[DFT (r2SCAN)] In2Ba2Ge [C2/m]: density of electronic states at εF = 0.42 per eV per atom
[DFT (r2SCAN)] Ir3NiSr2Sb4 [P-4m2]: density of electronic states at εF = 0.53 per eV per atom
[DFT (r2SCAN)] NiSn2 [Cmce]: density of electronic states at εF = 0.39 per eV per atom
[DFT (r2SCAN)] Ba2AuZn4Ga3 [P-4m2]: density of electronic states at εF = 0.39 per eV per atom
[DFT (r2SCAN)] BiPd15Mg4 [P4/mmm]: density of electronic states at εF = 0.77 per eV per atom
[DFT (r2SCAN)] In5Ir2Ca [Immm]: density of electronic states at εF = 0.41 per eV per atom
[r2SCAN+rVV10] PtPdSb6 [C2/m]: density of electronic states at εF = 0.59 per eV per atom
[DFT (r2SCAN)] Zn2Pd8Mn [Immm]: density of electronic states at εF = 0.51 per eV per atom
[DFT (r2SCAN)] Pt5PdCr2 [Pbam]: density of electronic states at εF = 1.24 per eV per atom
[DFT (r2SCAN)] IrGdGe [Pnma]: density of electronic states at εF = 0.39 per eV per atom
[DFT (r2SCAN)] InZn2Ca2 [Immm]: density of electronic states at εF = 0.44 per eV per atom
[DFT (r2SCAN)] Y6GaSe5 [C2/m]: density of electronic states at εF = 0.36 per eV per atom
[r2SCAN+rVV10] U2Ac5S12 [C2/m]: density of electronic states at εF = 0.075 per eV per atom
[DFT (r2SCAN)] Li3Tl [Fm-3m]: density of electronic states at εF = 0.36 per eV per atom
[DFT (r2SCAN)] Zr4AuC2P [P-6m2]: density of electronic states at εF = 0.39 per eV per atom
[DFT (r2SCAN)] Nb4KO6 [P4/mmm]: density of electronic states at εF = 0.26 per eV per atom
[DFT (r2SCAN)] AgPd3Mg2 [Cmmm]: density of electronic states at εF = 0.24 per eV per atom
[DFT (r2SCAN)] MnTa4Ge [P4/mcc]: density of electronic states at εF = 0.67 per eV per atom
[DFT (r2SCAN)] Ga4AuCa5 [P4/mmm]: density of electronic states at εF = 0.47 per eV per atom
[DFT (r2SCAN)] Pd2Rh7La3 [R-3m]: density of electronic states at εF = 0.78 per eV per atom
[r2SCAN+rVV10] Eu2CaAsBr3 [P4/mmm]: density of electronic states at εF = 0.053 per eV per atom
[DFT (r2SCAN)] Pd6B [C2/c]: density of electronic states at εF = 0.55 per eV per atom
[DFT (r2SCAN)] La2Pt6InB [R-3m]: density of electronic states at εF = 0.21 per eV per atom
[DFT (r2SCAN)] Zn3AgMg2 [Fmmm]: density of electronic states at εF = 0.24 per eV per atom
[DFT (r2SCAN)] AlW3V8 [R3m]: density of electronic states at εF = 0.93 per eV per atom
[DFT (r2SCAN)] Ag3Au4In2 [C2/m]: density of electronic states at εF = 0.29 per eV per atom
[DFT (r2SCAN)] Sr3Ir2Ge3 [Cmcm]: density of electronic states at εF = 0.49 per eV per atom
[r2SCAN+rVV10] VCrSe4 [P2/m]: density of electronic states at εF = 0.16 per eV per atom
[r2SCAN+U] Fe7MnSr7BaO24 [R3m]: density of electronic states at εF = 0.14 per eV per atom
[DFT (r2SCAN)] Pd9Si2 [Pnma]: density of electronic states at εF = 0.42 per eV per atom
[DFT (r2SCAN)] Y2Ni2Pt [Immm]: density of electronic states at εF = 0.93 per eV per atom
[DFT (r2SCAN)] InAu4Ag [C2/m]: density of electronic states at εF = 0.29 per eV per atom